[PBEsol] Al4NPAs2 (space group P-4m2): lowest optical-branch frequency at the BZ center (negative for an imaginary mode) = 82.86 cm⁻¹, strong-absorption onset (α = 10 μm⁻¹) = 2.303 eV, optical reflectivity at a wavelength of 589 nm = 31.68 %, optical constant n at 589 nm = 3.528, extinction coefficient k at 589 nm = 0.394, optical constant n at 193 nm = 1.615
[PET-OMat-S (machine-learned potential)] RhPdIn2 (space group Fm-3m): lowest optical-branch frequency at the BZ center (negative for an imaginary mode) = 90.45 cm⁻¹
[PET-OMAD-S (machine-learned potential)] Pb3SeTe2 (space group I4/mmm): lowest optical-branch frequency at the BZ center (negative for an imaginary mode) = -30.84 cm⁻¹
[LDA] RbPbRhF6 (space group F-43m): lowest optical-branch frequency at the BZ center (negative for an imaginary mode) = -89.82 cm⁻¹
[r2SCAN] Pd7Cu (space group I4/mmm): lowest optical-branch frequency at the BZ center (negative for an imaginary mode) = 97.87 cm⁻¹
[MACE-MPA-0 (machine-learned potential)] Sc4BiSe3 (space group Pmmm): lowest optical-branch frequency at the BZ center (negative for an imaginary mode) = 18.75 cm⁻¹
[PBEsol] TlRbLa2O4 (space group P-6m2): lowest optical-branch frequency at the BZ center (negative for an imaginary mode) = 33.26 cm⁻¹
[HSE06] MoW6Al (space group R-3m): lowest optical-branch frequency at the BZ center (negative for an imaginary mode) = 115.7 cm⁻¹
[SevenNet-l3i5 (machine-learned potential)] FeCo3Pd4Ni6 (space group Pm): lowest optical-branch frequency at the BZ center (negative for an imaginary mode) = 46.67 cm⁻¹
[PET-MAD-S 1.6 (machine-learned potential)] Li2Ba2SbBi (space group P-6m2): lowest optical-branch frequency at the BZ center (negative for an imaginary mode) = 62.13 cm⁻¹
[PBEsol] GaAl2C (space group P6_3/mmc): lowest optical-branch frequency at the BZ center (negative for an imaginary mode) = 41.07 cm⁻¹
[PBEsol] Au5NiBi (space group P4/mmm): lowest optical-branch frequency at the BZ center (negative for an imaginary mode) = 46.97 cm⁻¹